Computed values

gallium zinc oxide (amorphous, 2 Ga per 1 Zn), Ga atom (bonded to 4 O; 3.71 Å from the defect) at interstitial H (charge -1; as a hydroxyl; nearest metals Ga at 2.4 Å, Ga at 2.6 Å, Ga at 2.9 Å, Zn at 3.0 Å and Ga at 3.1 Å) | r2SCAN (remark: such values missed their lab check; a learned potential made the glass; metals trap two of the electrons) | NQCC C_Q for Ga-71: 20.3 MHz | η (EFG): 0.62
amorphous In-Ga oxide (In:Ga = 1:5), Ga atom (bonded to 4 O; 3.75 Å from the defect) at interstitial H (charge -1; as H on metal; nearest metals Ga at 1.6 Å, Ga at 2.3 Å, Ga at 2.4 Å, Ga at 2.8 Å and Ga at 3.0 Å) | LAK on r2SCAN geometries (remark: such values missed their lab check; a learned potential made the glass; usually not the lowest form at this charge) | NQCC C_Q for Ga-71: -20.9 MHz
gallium zinc oxide (amorphous, 5 Ga per 1 Zn), Ga atom (bonded to 4 O at 1.81 to 1.87 Å) (the highest in coupling of 3 such), defect-free, quenched sample 5 | r2SCAN (remark: such values missed their lab check; a learned potential made the glass) | NQCC C_Q for Ga-71: 12.6 MHz | η (EFG): 0.80
gallium zinc oxide (amorphous, 1 Ga per 1 Zn), Ga atom (bonded to 4 O at 1.84 to 1.89 Å) (the higher in coupling of 2 such), defect-free, quenched sample 4 | r2SCAN (remark: such values missed their lab check; a learned potential made the glass; the sign means little, as η is near 1) | NQCC C_Q for Ga-71: 16.4 MHz | η (EFG): 0.97